First-principles data

Within HSE06 hybrid DFT, the complex formed by the O vacancy and Mg replacing Hf (V_O–Mg_Hf) in ordered Hf₀.₅Zr₀.₅O₂ (Pc) (2Hf+1Zr-coordinated O site (mean 2.11 Å), net spin polarization 1 μB in the -1 charge state and 0 μB in the -2 charge state, -2 state taken in its metastable configuration) (remark: the host also self-traps holes; such energies were too low in their lab check) is found to have a vertical emission energy for radiative hole capture at charge state -2 of 3.82 eV.
P replacing O (P_O) in monoclinic gallium oxide (3-fold Ga-coordinated O site, mean distance 1.91 Å, total magnetic moment 0 μB for q = +3 and 1 μB for q = +2, metastable configuration for q = +3) was studied in HSE06 hybrid DFT (remark: it has rearranged away from the named sites; one charge is never the lowest (negative U); the host also self-traps holes; such energies were too low in their lab check), where its vertical emission energy for radiative hole capture at charge state +2 equals 0.37 eV.
The complex formed by H in an interstitial position and W replacing Hf (Hᵢ–W_Hf) in baddeleyite-type hafnium oxide (spin-polarized, total moment 2 μB at charge state -1 and 1 μB at charge state -2, not the lowest-energy structure but a metastable one at charge state -2) was studied in HISS (remark: the host also self-traps holes; such values missed their lab check), where its vertical emission energy for radiative hole capture at charge state -2 equals 5.08 eV.
Zn on Y's site in cubic Y2O3 (Ia-3) (on the Y site with 6 O neighbours at a mean 2.28 Å, net spin 0 μB at charge -1 and 1 μB at charge -2) was studied in HISS (remark: it has rearranged away from the named sites; one charge is never the lowest (negative U); the host also self-traps holes; such values missed their lab check), where its vertical emission energy for radiative hole capture at charge state -2 equals 4.44 eV.